monoclinic MgSnO3 (magnesium metastannate) (#11), -3% equibiaxial strain in (001); rVV10; volume: 14 A^3/atom
trigonal HfZrS3Te (#156), +0.5% equibiaxial strain in (0001); rVV10; near-Fermi-level density of states (DOS, window half-width ≈ 0.2 eV): 0.253 states/eV per atom; energy difference ΔE with respect to the unstrained lattice: 0.326 meV/atom; mean in-plane stress σ∥ (positive = tensile): 0.543 GPa
hexagonal AlZr4C2P (#187); PBEsol; bulk modulus: 149 GPa
orthorhombic Ru5CoWTa (#71); PBEsol; longitudinal sound velocity vl (polycrystalline): 6.102 km s⁻¹; vt (polycrystal): 3.329 km s⁻¹; Debye temperature from elastic constants: 462.0 K